First-principles data

- Nb2N in P-31m, Ga migration by the interstitial mechanism: PBEsol on r²SCAN geometries (remark: not checked against measurements) migration barrier within the (001) plane 1.64 eV, activation energy for migration in three dimensions 3.19 eV, formation energy of the highest transition state for Ga migration, referenced to bulk Ga 6.11 eV, relative energy of the true interstitial configuration, referenced to the most stable configuration with the atom on a host site 0.38 eV, migration barrier for purely interstitial diffusion, without occupying a host lattice site 1.26 eV
- InGaZnO4 in P2/m, Li on Zn's site next to Li on Zn's site, Ga and Zn ordered in rows, charge -1, spin 1/2, about Cs symmetry, nucleus: O with 1 Li at 1.95 Å and 3 In at 2.12 to 2.14 Å, 2.87 Å from the atom with the most spin, mean of 2 alike: r²SCAN on HSE06 geometries (remark: in a test radical the isotropic part was over 25% off the all-electron value) isotropic hyperfine interaction with the oxygen-17 nucleus -5.92 MHz, ¹⁷O dipolar hyperfine coupling T (A∥ = a_iso + 2T) -5.58 MHz
- Ru(0001), with a full layer of H in fcc hollows, N atom (bonded to 2 C and Si; N-C 1.48 Å, N-Si 1.77 Å) of intact adsorbed SiH2(NEt2)2, coverage 0.63 per nm²: RPBE ΔSCF on r²SCAN+rVV10 geometries (remark: not checked against measurements; at best metastable, as a reacted form is lower) core-level N 1s binding-energy shift (relative to N bonded to 2 C and Si in gaseous SiH2(NEt2)2, after adding the adsorbate-free surface's work function) -0.52 eV
- OH-terminated m-HfO2(-111) (terminal OH: 2.3 nm⁻², bridging OH: 2.3 nm⁻²), N atom (in C4H12NSi; bonded to 2 C and Si, and to Hf of the surface) of the adsorbed product of the step O-H* + SiH2(NEt2)2 → O-SiH2(NEt2)* + HNEt2, surface coverage 0.76 nm⁻²: PBEsol ΔSCF on r²SCAN+rVV10 geometries (remark: not checked against measurements; the product may have lower forms) N 1s ΔEB vs. gas-phase BDEAS N bonded to 2 C and Si 0.17 eV
- 4H-SiC in P63mc, Mg on Si's site, 4H polytype, charge +1, C3v symmetry, local vibrational mode: the 2nd highest of 3, mostly of atoms other than the defect's Mg, degenerate, in a phonon gap: HSE06 at r²SCAN's lattice (remark: its lab check passed, but had no case like this) harm. freq. 649 cm-1
- the reaction SiH2Cl2* → SiHCl2* + H* on Si-terminated C54-TiSi2(111) precovered with 10.3 CH3 per nm², 1.36 nm² cell: harmonic transition-state theory on optB88-vdW//rev-vdW-DF2 (remark: the same calculation in rev-vdW-DF2 missed its lab check on clean surfaces' barriers; the surface itself rearranges; the layer rearranges into a lower form than its reference; an adsorbed state may be short-lived; the layer has a lower arrangement that the search missed; counts from the reactant's rearranged layer; may include a further rebuilding of the surface; the barrier may be too low, as DFT didn't follow the whole path) decadic logarithm of the forward rate coefficient in s⁻¹ at 200 °C -5.8, decadic logarithm of the forward rate coefficient in s⁻¹ at 300 °C -2.6, decadic logarithm of the forward rate coefficient in s⁻¹ at 400 °C -0.4
- antiparallel bilayer of Bi2Te3 sliding from AbCaB CbAcB to AbCaB AcBaC stacking, anion positions in capital letters, lowest atomic plane first: r²SCAN+rVV10 (remark: not checked against measurements) shear domain wall energy (Frenkel-Kontorova model) 0.849 eV/nm, energy per unit length of a tensile strain soliton (FK model) 1.398 eV/nm, Frenkel–Kontorova soliton width for a tensile wall 5.85 nm
- W in Im-3m, Al-O pair (Al on W's site and interstitial O), 108-site supercell, 4.28 Å apart, sharing 1 host neighbour, O beside 4 W: r²SCAN minimum O-W distance 1.96 Å
- NH-terminated TiN(111) (1 ML of NH on the sites of the next N layer), Al atom (bonded to 3 Cl, and to N of the surface) of intact adsorbed AlCl3, surface coverage 1.08 nm⁻²: PBEsol ΔSCF on r²SCAN+rVV10 geometries (remark: its lab check passed, but had no case like this; an idealized termination; its calibration, in a metal, may not carry over; a bond of the surface opens) binding energy of the Al 2p3/2 photoemission line (zero at the Fermi level, calibrated using one measured line) 74.30 eV
- zincblende gallium arsenide, defect pair of a Si atom occupying an As lattice site and a N atom occupying an As lattice site, Cs-symmetric defect, net charge -1: HSE06 at r²SCAN's lattice mean bond length d_N–Ga from the defect N to its 4 nearest Ga atoms (64-atom host supercell, 1×1×1 k-mesh) 2.077 Å, mean bond length d_Si–Ga from the defect Si to its 4 nearest Ga atoms (64-atom host supercell, 1×1×1 k-mesh) 2.396 Å
- bare (110) surface of RuAl, ordered monolayer of the phosphonic acid C18H39O3P (R-PO(OH)2 → RPO3H* + ½ H2, R = octadecyl), 3.19 molecules/nm², 2 per cell: rev-vdW-DF2 (remark: not checked against measurements; r2SCAN+rVV10's magnetism here may be an artefact) ΔE_rxn per molecule (vs uncoated surface + gas, negative if favourable) -3.42 eV, area-normalized reaction energy with respect to the uncoated substrate and the vapor (negative values favorable) -10.9 eV/nm², work function of the surface without the monolayer 4.95 eV
- amorphous In-Ga-Zn oxide (In:Ga:Zn = 2:2:1), hydroxyl's O at interstitial H (charge -1; with two electrons trapped on metals): r²SCAN ΔSCF (remark: a learned potential made the glass; without the cell's charged background, about 0.2 eV higher per unit of positive charge; some sites may ionize in a larger cell; some sites aren't minima in HSE06; some sites include a lasting rearrangement of the glass; most sites are probably less stable than at charge +1) O 1s XPS binding-energy shift from the element's mean in the defect-free film (33-site average) 0.98 eV, O 1s core-level binding energy shift relative to the O average in the defect-free film (minimum over 33 sites) 0.08 eV, O 1s core-level binding energy shift relative to the O average in the defect-free film (maximum over 33 sites) 2.15 eV, O 1s core-level shift (CLS) averaged over the 5 sites with 2 In as bonded neighbours and referenced to the mean O binding energy in the defect-free film 0.53 eV